Computed values

* CdSn<sub>4</sub>Te<sub>5</sub> (I4/m), (100) facet, slab thickness = 14.8 Å: r²SCAN (remark: doubtful: it includes the strain energy of another functional's geometry) surface energy 0.25 J/m²
* Pt<sub>4</sub>Ni (I4/m), neutral interstitial O, simulation box of 30 atoms: HISS (remark: doubtful: the cells may be in different spin or electronic states, so their differences needn't come from the stated change) net spin moment of the cell 18.27 μB
* Ra<sub>2</sub>TlTaO<sub>6</sub> (Fm-3m), Zn replacing Tl, substitution level 1/4: HSE computed widest gap near the Fermi level 3.250 eV, computed gap between filled and empty levels 0.000 eV, net spin moment of the cell 1 μB, largest spin moment on one atom 0.090 μB
* cubic spinel CuRh<sub>2</sub>O<sub>4</sub>, neutral Cu monovacancy, 28-atom cell, μ<sub>i</sub> = μ<sub>i</sub>(pure element): GGA-PBEsol (remark: doubtful) formation energy 0.81 eV
* Zr3N4 (R-3m), O substituting for N (3-fold site), 1 in 28: SevenNet-0+D3(BJ) (machine-learned potential) substitution energy -2.51 eV
* Ta<sub>3</sub>TiV<sub>6</sub>W<sub>2</sub> (R3m): vdW-DF2 density of states within about 0.4 eV of the Fermi level 1.066 states/eV per atom
* ScHfRhCo (F-43m), (110) surface, 8.9 Å film: r²SCAN work function 4.05 eV
* La<sub>6</sub>GaSb<sub>2</sub>, (10-10)-oriented film, thickness ≈ 15 Å, indices referred to the ordered cell, Lu substituted for the outermost La: GGA-PBEsol mean distance to the nearest neighbour 3.118 Å, height between the outermost atoms 12.19 Å, distance from a replaced site to the nearest atom of the rest of the film 2.999 Å
* BaMnWO<sub>6</sub> (P312), (11-20) facet, slab thickness = 5.1 Å: GGA-PBEsol largest spin moment on one atom 2.244 μB
* MgNi<sub>2</sub>O<sub>4</sub> (C2/m), neutral interstitial F, simulation box of 28 atoms: GGA-PBEsol largest shift of a host atom 0.239 Å
* Ba<sub>2</sub>BiSb<sub>3</sub>O<sub>8</sub> (Cm): rev-vdW-DF2 hole mass (harmonic mean over directions) 1.423 m_e, energy of mixing from BaBi2O4 and BaSb2O4 in the C2/m structure -0.968 meV/atom
* SrIrCoB<sub>2</sub> (I-4m2), (100) facet, slab thickness = 7.5 Å: GGA-PBEsol surface energy 2.09 J/m²
* ZrGeO<sub>4</sub> (P4/nbm): DFT-LDA mean electron effective mass 1.07 electron masses
* LaRuAsO (P4/nmm), (100) surface, 8.2 Å film: HSE density of states within about 0.2 eV of the Fermi level 0.237 states/eV per atom
* W2Mo5 (I4/mmm), (001) surface, 11.0 Å film: r²SCAN mean distance to the nearest neighbour 2.672 Å, distance between the film's outermost nuclei 9.133 Å, shortest distance between two atoms 2.629 Å
* K<sub>2</sub>HgCl<sub>4</sub> (C2/m), (010) facet, slab thickness = 10.4 Å: r²SCAN electron affinity 4.18 eV
* beta-CsBiS<sub>2</sub>, (001) facet, slab thickness = 7.2 Å: HSE ionization potential 4.82 eV
* K3Au3As2 (R-3m), Mg substituting for Au, 1 in 12: HSE computed widest gap near the Fermi level 1.452 eV, computed gap between filled and empty levels 0.000 eV
* Ga<sub>2</sub>O<sub>3</sub> (Pbcn), (100) facet, slab thickness = 11.0 Å: r²SCAN surface energy 1.36 J/m²
* Ti<sub>3</sub>GaC (P4/mbm), (100) facet, slab thickness = 8.7 Å: r²SCAN work function 2.56 eV
* PtPb2 (I4/mcm), (100) surface, 7.0 Å film: HSE (remark: doubtful: it includes the strain energy of another functional's geometry) surface energy 0.32 J/m²
* WMoSi2 (P4mm), neutral W-on-Si antisite (next to 2 Mo, 8 Si and 4 W), 32-atom cell, from the pure elements: HSE (remark: doubtful: it includes the strain energy of another functional's geometry) formation energy 2.91 eV
* Ta6C3N (R3), Ge substituting for C (site 3 of 3), 1 in 12: OFR2 density of states within about 0.4 eV of the Fermi level 0.382 states/eV per atom
* TiCo6Al (P4/mmm), neutral Co vacancy (next to 4 Al and 8 Co), 32-atom cell: GGA-PBEsol mean outward shift of the defect site's first shell of neighbours -0.013 Å, largest shift of a host atom 0.065 Å